Computed values

With r²SCAN+U shifted to the HSE06 gap, we obtain for MgMnSi4O10 in P4/ncc, No. 130 an onset of direct absorption at 1 per μm of 6.37 eV, a calculated onset above band gap of 1.97 eV, an onset of direct absorption at 10 per μm of 7.65 eV, a direct absorption at 589 nm of 0.00 per μm and an efficiency of an ideal solar cell 0.5 μm thick by direct absorption of 0.0 %.

With r²SCAN shifted to the HSE06 gap, we obtain for AcGeSbO6 in P-31c, No. 163 an onset of direct absorption at 1 per μm of 5.77 eV, a calculated onset above band gap of 0.60 eV, an onset of direct absorption at 10 per μm of 6.16 eV, a direct absorption at 589 nm of 0.00 per μm and an efficiency of an ideal solar cell 0.5 μm thick by direct absorption of 0.0 %.

With r²SCAN shifted to the HSE06 gap, we obtain for K3VMo3O13·2H2O in C2/m an onset of direct absorption at 1 per μm of 4.50 eV, a calculated onset above band gap of 0.04 eV, an onset of direct absorption at 10 per μm of 4.65 eV, a direct absorption at 589 nm of 0.00 per μm and an efficiency of an ideal solar cell 0.5 μm thick by direct absorption of 0.0 %.

Calculations on CsVCl3 in P63/mmc, No. 194 with r²SCAN+U+rVV10 shifted to the HSE06 gap yield an onset of direct absorption at 1 per μm of 4.57 eV, a calculated onset above band gap of 0.21 eV, an onset of direct absorption at 10 per μm of 5.30 eV, a direct absorption at 589 nm of 0.00 per μm and an efficiency of an ideal solar cell 0.5 μm thick by direct absorption of 0.0 %.

With r²SCAN shifted to the HSE06 gap, we obtain for NaCaPS4 in P21/m an onset of direct absorption at 1 per μm of 4.08 eV, a calculated onset above band gap of 0.55 eV, an onset of direct absorption at 10 per μm of 4.61 eV, a direct absorption at 589 nm of 0.00 per μm and an efficiency of an ideal solar cell 0.5 μm thick by direct absorption of 0.1 %.

With r²SCAN+U+rVV10 shifted to the HSE06 gap, we obtain for CrF3 in C2/m, No. 12 an onset of direct absorption at 1 per μm of 5.41 eV, a calculated onset above band gap of 0.11 eV, an onset of direct absorption at 10 per μm of 8.27 eV, a direct absorption at 589 nm of 0.00 per μm and an efficiency of an ideal solar cell 0.5 μm thick by direct absorption of 0.0 %.

Calculations on SrCa2V2O8 in R-3m, No. 166 with r²SCAN shifted to the HSE06 gap yield an onset of direct absorption at 1 per μm of 5.32 eV, a calculated onset above band gap of 0.25 eV, an onset of direct absorption at 10 per μm of 5.39 eV, a direct absorption at 589 nm of 0.00 per μm and an efficiency of an ideal solar cell 0.5 μm thick by direct absorption of 0.0 %.

Calculations on (C6H10N2)Br2 in P-1, No. 2 with r²SCAN+rVV10 shifted to the HSE06 gap yield an onset of direct absorption at 1 per μm of 4.90 eV, a calculated onset above band gap of 0.17 eV, an onset of direct absorption at 10 per μm of 4.95 eV, a direct absorption at 589 nm of 0.00 per μm and an efficiency of an ideal solar cell 0.5 μm thick by direct absorption of 0.0 %.

With r²SCAN+rVV10 shifted to the HSE06 gap, we obtain for Rb3NaBr4 in Cmmm, No. 65 an onset of direct absorption at 1 per μm of 5.34 eV, a calculated onset above band gap of 0.02 eV, an onset of direct absorption at 10 per μm of 6.15 eV, a direct absorption at 589 nm of 0.00 per μm and an efficiency of an ideal solar cell 0.5 μm thick by direct absorption of 0.0 %.

With r²SCAN+U shifted to the HSE06 gap, we obtain for RbCeIn2Cl6 in R3, No. 146 an onset of direct absorption at 1 per μm of 5.24 eV, a calculated onset above band gap of 0.84 eV, an onset of direct absorption at 10 per μm of 6.53 eV, a direct absorption at 589 nm of 0.00 per μm and an efficiency of an ideal solar cell 0.5 μm thick by direct absorption of 0.0 %.

With r²SCAN shifted to the HSE06 gap, we obtain for Rb2AuBrF8 in Immm, No. 71 an onset of direct absorption at 1 per μm of 6.02 eV, a calculated onset above band gap of 1.85 eV, an onset of direct absorption at 10 per μm of 6.28 eV, a direct absorption at 589 nm of 0.00 per μm and an efficiency of an ideal solar cell 0.5 μm thick by direct absorption of 0.0 %.

Calculations on KRaYB6O12 in R3 with r²SCAN shifted to the HSE06 gap yield an onset of direct absorption at 1 per μm of 7.39 eV, a calculated onset above band gap of 0.52 eV, an onset of direct absorption at 10 per μm of 8.33 eV, a direct absorption at 589 nm of 0.00 per μm and an efficiency of an ideal solar cell 0.5 μm thick by direct absorption of 0.0 %.

Calculations on InF4 in C2/m, No. 12 with r²SCAN+rVV10 shifted to the HSE06 gap yield an onset of direct absorption at 1 per μm of 7.25 eV, a calculated onset above band gap of 0.74 eV, an onset of direct absorption at 10 per μm of 7.39 eV, a direct absorption at 589 nm of 0.00 per μm and an efficiency of an ideal solar cell 0.5 μm thick by direct absorption of 0.0 %.

Calculations on LiSnF3 in R3m with r²SCAN shifted to the HSE06 gap yield an onset of direct absorption at 1 per μm of 5.21 eV, a calculated onset above band gap of 0.32 eV, an onset of direct absorption at 10 per μm of 5.27 eV, a direct absorption at 589 nm of 0.00 per μm and an efficiency of an ideal solar cell 0.5 μm thick by direct absorption of 0.0 %.

Calculations on 15R-ZnS with r²SCAN shifted to the HSE06 gap yield an onset of direct absorption at 1 per μm of 3.47 eV, a calculated onset above band gap of 0.04 eV, an onset of direct absorption at 10 per μm of 4.74 eV, a direct absorption at 589 nm of 0.00 per μm and an efficiency of an ideal solar cell 0.5 μm thick by direct absorption of 1.4 %.

Calculations on qtz-C8H4F6N4Zn with r²SCAN+rVV10 shifted to the HSE06 gap yield an onset of direct absorption at 1 per μm of 5.78 eV, a calculated onset above band gap of 0.08 eV, an onset of direct absorption at 10 per μm of 5.78 eV, a direct absorption at 589 nm of 0.00 per μm and an efficiency of an ideal solar cell 0.5 μm thick by direct absorption of 0.0 %.